According to PBE, TaNbC2 (C2/m) (C2/m order) (remark: doubtful: it includes the strain energy of another functional's geometry) has a formation energy of -0.63 eV per atom.
At the PBEsol level, O3-LiMoO₂ shows a formation energy of -1.98 eV per atom.
According to PBE+U, NaCr₈O₁₃ (R3̄) has a formation energy of -2.21 eV per atom.
At the PBEsol level, Ta3Nb3Sn2 (R32) shows a formation energy of -0.15 eV per atom.
At the PBE+D3 level, Sn₂GeSi₃N₈ (Pm) (remark: doubtful: it includes the strain energy of another functional's geometry) shows a formation energy of -0.36 eV per atom.
According to PBE, TiV₄CuBi₂ (I4/mcm) has a formation energy of 0.26 eV per atom.
According to PBEsol, ScCd₂AsO₆ (P4/mmm) has a formation energy of -1.46 eV per atom.
At the SevenNet-l3i5 (machine-learned potential) level, RuPt2 (P-3m1) shows a formation energy of 0.02 eV per atom.
At the PBE level, HfNbTi₂O₈ (C222) shows a formation energy of -3.02 eV per atom.
At the PBE level, SrPd2As2 (I4/mmm) shows a formation energy of -0.77 eV per atom.
According to PBEsol, MnFeNi2 (Pmm2) has a formation energy of 0.00 eV per atom.
At the PBE level, MnCoNi (P3m1) shows a formation energy of 0.12 eV per atom.
According to PBE, In₅Ga₃Se₈ (C2) (remark: doubtful: it includes the strain energy of another functional's geometry) has a formation energy of -0.43 eV per atom.
At the PBE level, Pr₂Ni₃Ga₇Si₂ (Cmcm) shows a formation energy of -0.41 eV per atom.
According to PBE, Al₄NAs₂Sb (R3m) has a formation energy of -0.25 eV per atom.
At the MACE-MPA-0 (machine-learned potential) level, PtIr₃ (P2/m) shows a formation energy of 0.28 eV per atom.